Compound; Symmetry; System; Theory; Lowest optical phonon at the zone centre (negative if imaginary) [cm⁻¹]
δ-tungsten carbide; -; (0001) in-plane biaxial strain of -4.5%; PET-OMat-S (machine-learned potential); 626.8
AlCoCu2; R3m; -; EAM (force field); 60.39
Ga2TeS; P-6m2; -1.5% biaxial strain in the (0001) plane; PBE+D3(BJ); 20.43
delafossite copper indium oxide; R-3m; (11-20) in-plane biaxial strain of -0.8%; DFT-PBEsol; 121.8
ZnSnO3; P2/c; -1% biaxial strain in the (001) plane; DFT-PBE; 47.55
ordered RuGe0.5Si0.5; P21; +1.5% axial strain along [010] at fixed cross-section; DFT-PBE; 127.5
In4SSeTe2; P3m1; (0001) in-plane biaxial strain of -2%; PBE+D3(BJ); 17.34
ordered WSe1.5Te0.5; Imm2; -; PET-OMat-S+D3(BJ) (machine-learned potential); 20.18
Co2PdPt; P4mm; -; SevenNet-l3i5 (machine-learned potential); 34.44
cubic potassium tantalate; -; +2.4% equibiaxial strain in (111), other strain components zero; DFT-r2SCAN; -168.5
AlGaSc2Se6; R3; -; MACE-MPA-0 (machine-learned potential); 67.06
Mo2NbTi; C2/m; strained +4.5% in shear between [001] and [010]; PET-OMat-S (machine-learned potential); 150.7
As2B3InN2; Pmm2; -; rVV10; -434.7
Al3Ga3N5Sb; Cm; -; PET-OMAD-S (machine-learned potential); 75.32
MnNiPdPt; Pmmm; -; PET-OMat-S (machine-learned potential); 119.8
ZrTiN2; P4/mmm; at 6 GPa; DFT-PBE; 222.9
MgCdZn2Se4; Pm; -; PET-MAD-S 1.6+D3(BJ) (machine-learned potential); 46.93
wurtzite cadmium selenide; -; -; PET-OMat-S (machine-learned potential); 37.30
Li2NbO6Sb; R-3; +0.75% [0001] uniaxial strain; MACE-MPA-0 (machine-learned potential); 141.0
C2NbV; P-6m2; same cell size and shape as TaNbC2; MACE-MPA-0 (machine-learned potential); 144.6
Ga2NP; R3m; -; DFT (LDA); 96.41
KO6ScTi2; Pmm2; -; SevenNet-0 (machine-learned potential); -87.21
cubic LaAlO3; Pm-3m; +1% biaxial strain in the (001) plane; PET-MAD-S 1.6 (machine-learned potential); 141.2
BiSbTe3; -; freestanding sheet; DFT (LDA); 43.73